Computed values

RbEuAsS$_3$ in P2$_1$/c, No. 14 by PBEsol -> largest local magnetic moment (spin contribution) 6.776 μB
Rh$_3$Si in I4/mcm, No. 140 by HSE06 (remark: doubtful: it includes the strain energy of another functional's geometry) -> ΔE$_f$ -0.66 eV atom⁻¹
Hf$_8$Sn(100) surface in I4/mmm, No. 139, film thickness 4.7 Å by HSE06 (remark: doubtful: it includes the strain energy of another functional's geometry) -> γ$_{surf}$ 2.05 J m-2
Ca$_3$Cu$_2$Al$_7$ in C2/m, No. 12, Pd on the Cu site (Pd$_{Cu}$), 1 out of 6 by r2SCAN -> substitution energy -1.28 eV
SrLa$_2$(10$\bar{1}$1) surface in P$\bar{3}$m1, No. 164, film thickness 12.4 Å by r2SCAN+D4 -> γ$_{surf}$ 0.64 J m-2
Sr$_2$Cu in C2/m, No. 12, neutral vacant Cu site (Va$_{Cu}$), Cu-rich case, periodic cell with 36 atoms by PBEsol -> formation energy 0.49 eV
Pt$_3$In$_2$ in P6$_3$/mmc, No. 194, Ta on the In site (Ta$_{In}$) (site 2 of 3), 1 out of 16 by r2SCAN -> substitution energy 0.68 eV
Y6BiSe5 in C2/m by PBEsol -> theoretical energy band gap 0.00 eV